Computed values

hybrid DFT (HSE06) gives Ca<sub>4</sub>Zr<sub>4</sub>O<sub>11</sub> (Amm2, no. 38) a mean atomic volume of 13.9 Å^3/atom.

hybrid DFT (HSE06) gives Na<sub>2</sub>Hg<sub>2</sub>CaBi<sub>2</sub> (R-3m, no. 166) (biaxially strained by -1% in the (0001) plane) a density of states within about 0.2 eV of the Fermi energy of 0.311 states/eV per atom, an energy relative to the unstrained structure of 1.326 meV/atom and a mean in-plane stress σ<sub>∥</sub> (positive = tensile) of -0.668 GPa.

Experimentally, NiF2 (rutile, P42/mnm) has an ordered moment of 2 μB (for Ni). hybrid DFT (HSE06) predicts that pyrite-type NiF<sub>2</sub> (parallel magnetic moments) has a maximum local spin moment of 1.805 Bohr magnetons.

hybrid DFT (HSE06) predicts that MgNi<sub>2</sub> (Pnma, no. 62) (in the MgPd<sub>2</sub> lattice) has a density of states within about 0.4 eV of the Fermi energy of 0.323 states/eV per atom, a spin polarization around the Fermi energy of -19.96 % and a maximum local spin moment of 1.013 Bohr magnetons.

DFT (r2SCAN) predicts that Co<sub>7</sub>RhNi<sub>2</sub> (P3m1, no. 156) has a formation enthalpy of 0.02 eV per atom.

hybrid DFT (HSE06) gives NpBr<sub>4</sub> (I4<sub>1</sub>/amd, no. 141) (biaxially strained by +1.5% in the (100) plane) a total magnetic moment per atom of 0.60 μB per atom.

DFT-PBEsol gives Hf3S (P6322) a calculated VBM–CBM gap of 0.00 eV.

DFT-PBEsol gives Ti7GaN2 (Fm-3m) an incompressibility of 176 GPa.

DFT-PBEsol predicts that CdAlCl<sub>5</sub> (Immm, no. 71) has an effective mass of electrons of 0.25 m_e.

DFT-PBEsol predicts that MnPtNiGa (F-43m) (at 4 GPa) has a density of states within about 0.2 eV of the Fermi energy of 0.611 states/eV per atom, an average electron speed at the Fermi level of 4.680 10⁵ m/s, a spin polarization around the Fermi energy of -28.91 % and a maximum local spin moment of 3.471 Bohr magnetons.

PBEsol+DMFT gives Fe5PtPdNi (Amm2) (+1% biaxial strain in the (001) plane) a calculated VBM–CBM gap of 0.00 eV.

DFT-PBEsol predicts that CdZnTe<sub>2</sub> (P-4m2, no. 115) (uniaxial strain ε = +3% along [110]) has an effective mass of electrons of 0.07 m_e.